rutile tin dioxide (space group P4_2/mnm, #136), chromium-on-tin substitution (CrSn), charge +1, spin 1/2, about D2h symmetry, nucleus: Sn with 6 O at 2.05 to 2.15 Å, 3.69 Å from the atom with the most spin, mean of 4 alike; DD-PBE0 on HSE06 geometries (remark: the ground state is unsure; the isotropic part lacks core polarization); Fermi contact term of the ¹¹⁹Sn hyperfine interaction: -52.3 MHz; axial component b of the tin-119 hyperfine tensor (A∥ = A_iso + 2b): -1.72 MHz